Computed values

compound	space group	method	remark	result
MgGe₂I₆	C2/m	rVV10	-	shear modulus (Hill average) 9.58 GPa; Young's modulus (Hill average) 24.66 GPa; Poisson's ratio (Hill average) 0.288
BaCoF6	R-3m	MACE-MPA-0 (machine-learned potential)	-	shear modulus (Hill average) 16.63 GPa; Young's modulus (Hill average) 43.96 GPa; elastic constant C11 55.47 GPa; elastic constant C12 32.55 GPa; elastic constant C13 25.50 GPa; elastic constant C33 99.48 GPa
Mg₅Pt₂	C2/c	SevenNet-l3i5 (machine-learned potential)	-	shear modulus (Hill average) 13.11 GPa; Young's modulus (Hill average) 36.51 GPa; Poisson's ratio (Hill average) 0.392; longitudinal speed of sound in a polycrystal 3.452 km/s; transverse speed of sound in a polycrystal 1.454 km/s; elastic Debye temperature 181.6 K
MgZr₂Pt	P4mm	PET-OMAD-S (machine-learned potential)	-	shear modulus (Hill average) 44.46 GPa; Young's modulus (Hill average) 114.9 GPa; elastic constant C11 153.2 GPa; elastic constant C12 84.61 GPa; elastic constant C13 75.07 GPa; elastic constant C33 93.12 GPa
Fe₅Zn	Cmmm	MACE-MPA-0 (machine-learned potential)	-	shear modulus (Hill average) 69.63 GPa; Young's modulus (Hill average) 184.1 GPa; Poisson's ratio (Hill average) 0.322; longitudinal speed of sound in a polycrystal 5.809 km/s; transverse speed of sound in a polycrystal 2.977 km/s; elastic Debye temperature 432.0 K
ZnSnWO₆	P-31c	DFT-PBEsol	-	shear modulus (Hill average) 81.59 GPa; Young's modulus (Hill average) 214.2 GPa; elastic constant C11 305.0 GPa; elastic constant C12 155.3 GPa; elastic constant C13 137.9 GPa; elastic constant C33 254.4 GPa
Cd₄LaLi	Pmma	PET-OMAD-S (machine-learned potential)	-	shear modulus (Hill average) 11.90 GPa; Young's modulus (Hill average) 32.94 GPa; highest zone-centre vibration of the computed cell 401.0 cm⁻¹; Poisson's ratio (Hill average) 0.384; longitudinal speed of sound in a polycrystal 2.928 km/s; transverse speed of sound in a polycrystal 1.270 km/s
AgSnSiAs₃	P1	PET-MAD-S 1.6 (machine-learned potential)	-	shear modulus (Hill average) 23.89 GPa; Young's modulus (Hill average) 63.11 GPa; highest zone-centre vibration of the computed cell 404.4 cm⁻¹; energy of mixing from AgSn2As3 and AgSi2As3 in the Cc structure 1.712 meV/atom; Poisson's ratio (Hill average) 0.321; longitudinal speed of sound in a polycrystal 4.132 km/s
RuFeP2	Pmc21	SevenNet-0 (machine-learned potential)	doubtful: it relaxed to a cell whose proportions differ from the given one's by over 8%	shear modulus (Hill average) 64.67 GPa; Young's modulus (Hill average) 175.2 GPa; Poisson's ratio (Hill average) 0.354; longitudinal speed of sound in a polycrystal 6.285 km/s; transverse speed of sound in a polycrystal 2.984 km/s; elastic Debye temperature 430.5 K
HfCrRuAl	F-43m	MACE-MPA-0 (machine-learned potential)	-	shear modulus (Hill average) 94.78 GPa; Young's modulus (Hill average) 238.2 GPa; elastic constant C11 276.7 GPa; elastic constant C12 106.3 GPa; elastic constant C44 101.8 GPa; Poisson's ratio (Hill average) 0.257
Cd₂Hg₂Mg₃Zn₃Se₁₀	Pm	PET-OMAD-S (machine-learned potential)	-	shear modulus (Hill average) 16.72 GPa; Young's modulus (Hill average) 45.25 GPa; highest zone-centre vibration of the computed cell 295.6 cm⁻¹; energy of mixing from CdHgZn3Se5 and CdHgMg3Se5 in the R3m structure 4.350 meV/atom; Poisson's ratio (Hill average) 0.354; longitudinal speed of sound in a polycrystal 3.696 km/s
Y7Co2Te2	Imm2	MACE-MPA-0 (machine-learned potential)	-	shear modulus (Hill average) 28.02 GPa; Young's modulus (Hill average) 72.80 GPa; Poisson's ratio (Hill average) 0.299; longitudinal speed of sound in a polycrystal 4.140 km/s; transverse speed of sound in a polycrystal 2.217 km/s; elastic Debye temperature 247.7 K
Cd₄SSe₂Te	Amm2	DFT-PBEsol	-	shear modulus (Hill average) 15.55 GPa; Young's modulus (Hill average) 42.36 GPa; Poisson's ratio (Hill average) 0.362; longitudinal speed of sound in a polycrystal 3.586 km/s; transverse speed of sound in a polycrystal 1.668 km/s; elastic Debye temperature 183.1 K
Sc2CrC2	C2/m	MACE-MPA-0 (machine-learned potential)	-	shear modulus (Hill average) 71.73 GPa; Young's modulus (Hill average) 179.8 GPa; highest zone-centre vibration of the computed cell 677.3 cm⁻¹; Poisson's ratio (Hill average) 0.253; longitudinal speed of sound in a polycrystal 7.284 km/s; transverse speed of sound in a polycrystal 4.187 km/s
Cd₄S₃Te	Cm	Stillinger-Weber (force field)	-	shear modulus (Hill average) 33.55 GPa; Young's modulus (Hill average) 83.89 GPa; highest zone-centre vibration of the computed cell 367.4 cm⁻¹; Poisson's ratio (Hill average) 0.250; longitudinal speed of sound in a polycrystal 4.405 km/s; transverse speed of sound in a polycrystal 2.542 km/s
Ga₂Al₂PSb₃	Cm	PET-MAD-S 1.6 (machine-learned potential)	-	shear modulus (Hill average) 32.25 GPa; Young's modulus (Hill average) 81.17 GPa; Poisson's ratio (Hill average) 0.258; Vickers hardness (empirical estimate) 4.870 GPa; longitudinal speed of sound in a polycrystal 4.650 km/s; transverse speed of sound in a polycrystal 2.654 km/s
La₂Y₂Zn₃Ga	R3m	PET-OMat-S (machine-learned potential)	-	shear modulus (Hill average) 26.53 GPa; Young's modulus (Hill average) 67.61 GPa; highest zone-centre vibration of the computed cell 131.9 cm⁻¹; energy of mixing from La4Zn3Ga and Y4Zn3Ga in the R-3m structure 18.06 meV/atom; Poisson's ratio (Hill average) 0.274; longitudinal speed of sound in a polycrystal 3.770 km/s
Mn3FeB4	Pc	MACE-MPA-0 (machine-learned potential)	-	shear modulus (Hill average) 202.3 GPa; Young's modulus (Hill average) 473.0 GPa; highest zone-centre vibration of the computed cell 733.2 cm⁻¹; energy of mixing from MnB and FeB in the I41/amd structure 10.98 meV/atom; Poisson's ratio (Hill average) 0.169; longitudinal speed of sound in a polycrystal 8.490 km/s
Co₈P₈Te₅Se₃	P1	DFT-PBEsol	-	shear modulus (Hill average) 101.0 GPa; Young's modulus (Hill average) 244.4 GPa; highest zone-centre vibration of the computed cell 437.4 cm⁻¹; energy of mixing from CoPSe and CoPTe in the Pbca structure 19.89 meV/atom; Poisson's ratio (Hill average) 0.210; longitudinal speed of sound in a polycrystal 6.233 km/s
Al₂B₂P₃Sb	R3m	PET-OMat-S (machine-learned potential)	-	shear modulus (Hill average) 60.71 GPa; Young's modulus (Hill average) 150.1 GPa; elastic constant C11 171.9 GPa; elastic constant C12 49.84 GPa; elastic constant C13 46.88 GPa; elastic constant C33 229.1 GPa
MoCoNi2	I4/mmm	PET-OMat-S (machine-learned potential)	-	shear modulus (Hill average) 106.2 GPa; Young's modulus (Hill average) 275.5 GPa; elastic constant C11 324.1 GPa; elastic constant C12 207.3 GPa; elastic constant C13 161.8 GPa; elastic constant C33 333.7 GPa
Pr₂Ag₂O₅	C2/m	SevenNet-0 (machine-learned potential)	-	shear modulus (Hill average) 30.75 GPa; Young's modulus (Hill average) 81.75 GPa; highest zone-centre vibration of the computed cell 482.4 cm⁻¹; Poisson's ratio (Hill average) 0.329; longitudinal speed of sound in a polycrystal 4.181 km/s; transverse speed of sound in a polycrystal 2.109 km/s
Pt₃AuZn₄	P4/mmm	SevenNet-l3i5 (machine-learned potential)	-	shear modulus (Hill average) 28.54 GPa; Young's modulus (Hill average) 80.87 GPa; elastic constant C11 216.1 GPa; elastic constant C12 137.8 GPa; elastic constant C13 141.3 GPa; elastic constant C33 187.2 GPa
BaFeNiP₂O₈	R3	CHGNet 0.3.0 (machine-learned potential)	-	shear modulus (Hill average) 28.21 GPa; Young's modulus (Hill average) 72.71 GPa; highest zone-centre vibration of the computed cell 1064 cm⁻¹; energy of mixing from BaFe2P2O8 and BaNi2P2O8 in the R-3 structure -10.27 meV/atom; Poisson's ratio (Hill average) 0.289; longitudinal speed of sound in a polycrystal 4.638 km/s
Mg4AlGa3S10	Cm	MACE-MPA-0+D3(BJ) (machine-learned potential)	-	shear modulus (Hill average) 27.53 GPa; Young's modulus (Hill average) 69.79 GPa; highest zone-centre vibration of the computed cell 536.9 cm⁻¹; energy of mixing from Mg2Ga2S5 and Mg2Al2S5 in the P-3m1 structure -2.081 meV/atom; Poisson's ratio (Hill average) 0.268
ScAsO4	P21/c	SevenNet-l3i5 (machine-learned potential)	-	shear modulus (Hill average) 105.1 GPa; Young's modulus (Hill average) 262.5 GPa; highest zone-centre vibration of the computed cell 749.9 cm⁻¹; Poisson's ratio (Hill average) 0.248; longitudinal speed of sound in a polycrystal 8.143 km/s; transverse speed of sound in a polycrystal 4.712 km/s
Cd₄MgZn₃S₂Te₆	Cm	PET-OMat-S (machine-learned potential)	-	shear modulus (Hill average) 15.48 GPa; Young's modulus (Hill average) 41.10 GPa; highest zone-centre vibration of the computed cell 267.9 cm⁻¹; energy of mixing from Cd2Zn2STe3 and Cd2Mg2STe3 in the P3m1 structure -20.17 meV/atom; Poisson's ratio (Hill average) 0.327; longitudinal speed of sound in a polycrystal 3.456 km/s
HfTi3Ni4Si4	P-43m	MACE-MPA-0 (machine-learned potential)	-	shear modulus (Hill average) 74.26 GPa; Young's modulus (Hill average) 191.1 GPa; highest zone-centre vibration of the computed cell 358.8 cm⁻¹; energy of mixing from TiNiSi and HfNiSi in the F-43m structure 1.893 meV/atom; Poisson's ratio (Hill average) 0.286; longitudinal speed of sound in a polycrystal 6.303 km/s
CoPd2Pt2Ni4	Imm2	EAM (force field)	-	shear modulus (Hill average) 55.76 GPa; Young's modulus (Hill average) 152.9 GPa; highest zone-centre vibration of the computed cell 243.4 cm⁻¹; energy of mixing from CoPt4Ni4 and CoPd4Ni4 in the I4/mmm structure 20.71 meV/atom; Poisson's ratio (Hill average) 0.371; longitudinal speed of sound in a polycrystal 4.549 km/s
Rb₂In₂As₂O	C2/m	MACE-MPA-0+D3(BJ) (machine-learned potential)	-	shear modulus (Hill average) 15.68 GPa; Young's modulus (Hill average) 40.60 GPa; Poisson's ratio (Hill average) 0.294; longitudinal speed of sound in a polycrystal 3.262 km/s; transverse speed of sound in a polycrystal 1.761 km/s; elastic Debye temperature 196.1 K
Ba₂Au₆Ge₃	P-62m	PET-OMAD-S (machine-learned potential)	-	shear modulus (Hill average) 9.81 GPa; Young's modulus (Hill average) 28.22 GPa; elastic constant C11 122.8 GPa; elastic constant C12 67.49 GPa; elastic constant C13 51.93 GPa; elastic constant C33 108.1 GPa
In₃GaAl₄Sb₈	Pm	MACE-MPA-0 (machine-learned potential)	-	shear modulus (Hill average) 21.22 GPa; Young's modulus (Hill average) 55.14 GPa; Poisson's ratio (Hill average) 0.299; Vickers hardness (empirical estimate) 3.204 GPa; longitudinal speed of sound in a polycrystal 3.913 km/s; transverse speed of sound in a polycrystal 2.094 km/s